First-principles data

Formula  Symmetry  Theory  Result
Na$_{2}$KSb  Fm-3m, cubic  r2SCAN+rVV10  formation energy -0.6 eV per atom
Ca9Ge2S8  P2  r2SCAN  volume 24 Å³ per atom
Zr$_{4}$RbO$_{2}$N$_{3}$  P-3m1, trigonal  r2SCAN  magnetic moment 0.0 μB per atom
NiYP$_{2}$  I-4m2, tetragonal  r2SCAN  density 5.25 g/cm³; energy above competing phases 35 meV/atom; cohesive energy 5.04 eV/atom; states at Fermi level 0.31 per eV per atom
Al$_{6}$Au$_{5}$O$_{12}$  P-62m, hexagonal  r2SCAN  formation energy -2.2 eV per atom
MoWZrO$_{8}$  P2$_{1}$, monoclinic  r2SCAN+rVV10  formation energy -2.6 eV per atom
Nb$_{10}$Ca$_{6}$C$_{15}$  Im-3m, cubic  r2SCAN  density 5.69 g/cm³; energy above competing phases 261 meV/atom; cohesive energy 6.42 eV/atom; states at Fermi level 0.21 per eV per atom
Sn$_{7}$Pt$_{5}$Ir$_{2}$Ta$_{6}$  P1, triclinic  r2SCAN  density 12.97 g/cm³; energy above competing phases 13 meV/atom; cohesive energy 6.19 eV/atom